We ran rev-vdW-DF2 on the reaction Ru(Me-amd)2(CO)2* → Ru(Me-amd)2(CO)* + CO* on Ru(0001) precovered with 4.4 C2H5 per nm² (1.59 nm² cell, Me-amd: N,N'-dimethylacetamidinate) (remark: this method missed its lab check on clean surfaces' barriers; the barrier may be too high, as the path starts above the reactants' lowest state; the layer rearranges into a higher form than its reference, and a lower one may exist; the search may have missed a lower arrangement of the layer) and found that its saddle-point energy with respect to the gaseous reactant is -1.29 eV.
When outward diffusion of N at the stepped Rh(211) surface (the most weakly bound atom of an adsorbed layer of 9.9 N atoms/nm² (7 per cell), with the others left on the surface, from its most stable site 2.15 to 4.3 Å deep to that up to 2.15 Å deep) is calculated with RPBE on rescaled rev-vdW-DF2 geometries (remark: not checked against measurements; metastable, as a structure with another adatom moved lies lower; a whole plane shifted sideways, so it may depend on the slab's size), the overall energy barrier without zero-point correction is 0.79 eV.
We ran PBEsol ΔSCF on r2SCAN+rVV10 geometries on a Cl atom (bonded to Ti, and to Hf of the surface) of intact adsorbed TiCl4 on surface-fluorinated (-111)-oriented monoclinic HfO<sub>2</sub> (fluorine areal density 18.3 nm⁻²) (surface coverage 0.76 nm⁻²) (remark: not checked against measurements; the surface is metastable, as it has a lower form; partly dissociated, with a bond stretched by over 18%; a bond of the surface opens) and found that its Cl 2p3/2 binding energy shift relative to Cl bonded to Ti in gas-phase TiCl<sub>4</sub> is -0.72 eV.
When a defect pair of a La substitutional on Al and a Si substitutional on Al in alpha-Al<sub>2</sub>O<sub>3</sub> (R-3c) (lowest-energy configuration for each charge state) is calculated with DD-r2SCAN (remark: the pair may not be bound; not checked against measurements), the (2+/+) double donor level above the valence band is 1.44 eV, the dε(+2/+1)/dP, referenced to the VBM is -9 meV/GPa and the pressure derivative of the (+2/+1) level depth below the conduction-band minimum is 60 meV/GPa.
When a single Mg atom adsorbed on clean AlN(10-10) is calculated with r2SCAN+rVV10, the shortest distance to an N atom at the most stable adsorption site is 2.06 angstrom, the elevation above the unadsorbed surface's outermost atom at the energetically lowest site is 1.81 angstrom, the Bader partial charge at the energetically preferred site is 0.86 e and the Hirshfeld spin moment (absolute value) of the adsorbed atom at its global-minimum adsorption site is 0.01 μB.
We ran r2SCAN meta-GGA on a Zn atom (bonded to 3 O; to 4 O without the defect; 2.73 Å from the defect) at an O vacancy holding one H (charge -1; as H on metal; the missing O was bonded to 1 Ga and 3 Zn; nearest metals Ga at 1.6 Å, Zn at 1.8 Å, Zn at 2.1 Å, Zn at 2.7 Å and Ga at 3.2 Å) in amorphous gallium-zinc oxide (1:5 Ga:Zn) (remark: such values missed their lab check; a learned potential made the glass; metals trap two of the electrons, and in HSE06 such forms are almost never as stable as charge +1) and found that its ⁶⁷Zn quadrupolar coupling constant C_Q is 58.2 MHz and its quadrupolar asymmetry is 0.26.
We ran harmonic transition-state theory on RPBE//rev-vdW-DF2 on the reaction HCl* → Cl* + H* on Al/Cu-terminated η2-CuAl(001) (axes b < c < a) and found that its log10(k<sub>1</sub>/s⁻¹), forward step, T = 200 °C is 12.2, its log10(k<sub>1</sub>/s⁻¹), forward step, T = 300 °C is 12.2, its log10(k<sub>1</sub>/s⁻¹), forward step, T = 400 °C is 12.2, its log10 of the backward rate constant in site⁻¹ s⁻¹ at 300 °C and unit coverages is -1.8 and its reactive sticking coefficient at 300 °C (log10) is -2.4.
When an O atom (bonded to 1 Ga and 3 Zn; 3.40 Å from the defect) at an O vacancy (charge 0; the missing O was bonded to 4 Zn; nearest metals Zn at 1.8 Å, Zn at 1.8 Å, Zn at 1.9 Å, Zn at 3.0 Å and Ga at 3.3 Å) in amorphous gallium-zinc oxide (1:1 Ga:Zn) is calculated with r2SCAN meta-GGA (remark: not checked against measurements; a learned potential made the glass; with the core hole its sign may differ), the initial-state ΔBE(O 1s) vs. the O mean in the defect-free film is 0.04 eV and the O 1s BE shift (initial state only, same atom, defective minus pristine) is 0.36 eV.
We ran DD-PBE0 on HSE06 geometries on a defect pair of a La substitutional on Zr and an Y substitutional on Zr in zircon-type ZrSiO<sub>4</sub> (charge 0, spin 1, about C1 symmetry, nucleus: Zr with 8 O at 2.05 to 2.30 Å, 2.12 Å from the atom with the most spin) (remark: the defect's images may have set the spin's place) and found that its e²qQ/h (⁹¹Zr) is -22.9 MHz and its atomic spin population (Voronoi partitioning) is -0.013 electrons.
When a Si vacancy near the interface of SiO2 on Si0.75Ge0.25(001) strained to Si (2.2 Å into the Si0.75Ge0.25 from interface 1, at a site bonded to 1 Ge + 3 Si) is calculated with HSE06 hybrid DFT (remark: one site in one model; the carrier is trapped on other atoms nearby; its rebonding leaves an atom further out short of a bond), the net spin moment, q = -1 is 1 μB, the shortest Si-Ge distance across the vacancy in charge state -1 is 2.48 angstrom and the maximum Hirshfeld spin moment on a single atom (Si), charge state -1 is 0.25 μB.
When the recoil ejection of MgF4 from the surface of initially bare MgO(100), with O replaced by 2 F at 8.5 per nm² (kick along the outward normal to the group MgF4 as a whole with ligands that it shared with its neighbours, which has 1 Mg-O and 6 F-Mg bonds to the surface and whose Mg is outermost, 1.41 nm² cell at 0 K) is calculated with RPBE on r2SCAN geometries (remark: not checked against measurements; may be of another electronic state than r2SCAN's), the energy to remove a neutral MgF<sub>4</sub> fragment to infinity without any relaxation is 15.92 eV.
We ran HSE06 hybrid DFT on a defect pair of a N substitutional on As and a Si substitutional on Ga in zinc-blende GaAs (F-43m) (lowest-energy configuration for each charge state) (remark: the pair may not be bound) and found that its formation enthalpy change ΔH<sub>f</sub> of the defect (q = +1, E<sub>F</sub> = E<sub>VBM</sub>) at -1.5% hydrostatic volumetric strain is -227 meV, its formation enthalpy change ΔH<sub>f</sub> of the defect (q = +1, E<sub>F</sub> = E<sub>VBM</sub>) at +1.5% hydrostatic volumetric strain is 218 meV, its formation energy shift for q = +1 at E<sub>F</sub> = E<sub>V</sub> under -2% in-plane biaxial strain on (001), energetically preferred orientation is -279 meV, its formation energy shift for q = +1 at E<sub>F</sub> = E<sub>V</sub> under +2% in-plane biaxial strain on (001), energetically preferred orientation is 460 meV, its change in defect formation energy at -1% strain under uniaxial stress along [110] for charge state +1, most favorable orientation, Fermi level at the VBM is -33 meV and its change in defect formation energy at +1% strain under uniaxial stress along [110] for charge state +1, most favorable orientation, Fermi level at the VBM is 109 meV.
We ran HSE06 hybrid DFT on N_O in amorphous In-Ga oxide (In:Ga = 1:5) (averaged across sites, E<sub>F</sub> at the CBM, relative to half the N<sub>2</sub> and half the O<sub>2</sub> energies) (remark: a learned potential made the glass; not checked against measurements, and a related check on crystals missed; a single hole may be bound too weakly) and found that its defect formation energy, q = 0 is 4.58 eV.
When the reaction B-O + HCl → B-Cl + H-O of one molecule with one B-O bond in borosilicate glass (BSG) with 4 B atoms per 15 Si atoms (Si<sub>30</sub>B<sub>8</sub>O<sub>72</sub> cell) (scissile bond of 1.37 Å chosen to give a low-energy product, attacked B center 3-fold coordinated by O, departing O 2-fold by B with a bond angle of 130°) is calculated with r2SCAN+rVV10 (remark: this method missed its lab check on reaction energies; the glass is a bond-switching model), the energy of the product minus that of the free molecule plus the empty glass is -0.41 eV.
When a Ga atom (bonded to 5 O; 3.70 Å from the defect) at an O vacancy with one H 3.1 Å away (charge -1; as H on metal; the missing O was bonded to 3 Ga; the metals nearest to the vacant site are Ga at 1.6 Å, Ga at 2.3 Å, Ga at 2.6 Å, Ga at 3.0 Å and Zn at 3.2 Å) in a-In–Ga–Zn–O with cation ratio In:Ga:Zn = 1:4:1 is calculated with r2SCAN meta-GGA (remark: such values missed their lab check; a learned potential made the glass; it may ionize in a larger cell; metals trap two of the electrons, and in HSE06 such forms are almost never as stable as charge +1; includes a lasting rearrangement of the glass), the ⁷¹Ga quadrupole coupling constant (C_Q) is 13.9 MHz and the quadrupolar asymmetry is 0.23.
We ran LAK on r2SCAN geometries on an O atom (bonded to 1 Ga and 3 Zn; 3.66 Å from the defect) at an O vacancy (charge 0; the missing O was bonded to 1 In, 1 Ga and 2 Zn; nearest metals In at 1.6 Å, Ga at 1.9 Å, Zn at 2.1 Å, Zn at 2.1 Å and Zn at 3.5 Å) in a-In–Ga–Zn–O with cation ratio In:Ga:Zn = 1:3:6 (remark: such values missed their lab check; a learned potential made the glass) and found that its C_Q(¹⁷O) is 2.35 MHz.